First-principles data

* interstitial C near the interface between nitrided SiO2 and the polar faces of 4H-SiC, 5.4 Å into the 4H-SiC from interface 2, the C face, (000-1), of 4H-SiC against nitrided SiO2, bonded to 1 C + 2 Si at charge +2, bonded to 4 Si at charge -2: HSE (remark: one site in one model) total spin magnetization in charge state -1 1 μ_B, d(C–C), shortest bond of the C atom, q = -1 1.406 angstrom, IAO partial charge on C (charge state -1) -0.68 e, largest Hirshfeld atomic magnetic moment, on C, in charge state -1 0.41 μ_B